{"formula": "cubic Cd3Se4Zn", "sg": "P-43m, #215", "xc": "DFT-LDA", "remark": "doubtful: it includes the strain energy of another functional's geometry", "formation energy [eV per atom]": -0.5}
{"formula": "orthorhombic LaMn2Os2P4Y", "sg": "C222, #21", "xc": "DFT (PBEsol)", "formation energy [eV per atom]": -0.9}
{"formula": "monoclinic Lu4N2O3", "sg": "C2/m, #12", "xc": "MACE-MPA-0 (machine-learned potential)", "formation energy [eV per atom]": -2.8}
{"formula": "TiMoN2", "sg": "I41/amd", "xc": "MS1", "formation energy [eV per atom]": -0.9}
{"formula": "tetragonal Al3As4In", "sg": "I-42m, #121", "xc": "r2SCAN meta-GGA", "formation energy [eV per atom]": -0.6}
{"formula": "tetragonal Al6RhSr", "sg": "P4/mmm, #123", "xc": "PET-MAD-S 1.6 (machine-learned potential)", "formation energy [eV per atom]": -0.5}
{"formula": "orthorhombic AuHf4Zn", "sg": "Cmmm, #65", "xc": "GAM", "formation energy [eV per atom]": -0.2}
{"formula": "tetragonal AgBa2Sr", "sg": "P4mm, #99", "xc": "DFT (PBEsol)", "formation energy [eV per atom]": -0.1}
{"formula": "AgHg2InTeSe3", "sg": "Cm", "xc": "r2SCAN meta-GGA", "formation energy [eV per atom]": -0.4}
{"formula": "monoclinic Ag2Pd3Pt3", "sg": "C2/m, #12", "xc": "PET-MAD-S 1.6 (machine-learned potential)", "formation energy [eV per atom]": 0.0}
{"formula": "trigonal Cd4STe3", "sg": "P3m1, #156", "xc": "DFT (PBEsol)", "formation energy [eV per atom]": -0.4}
{"formula": "cubic red copper oxide", "sg": "Pn-3m, #224", "xc": "HSE06 hybrid DFT", "remark": "doubtful: it includes the strain energy of another functional's geometry", "formation energy [eV per atom]": -0.5, "experiment": "formation enthalpy -168.6 kJ/mol, or -0.5825 eV/atom (cubic)"}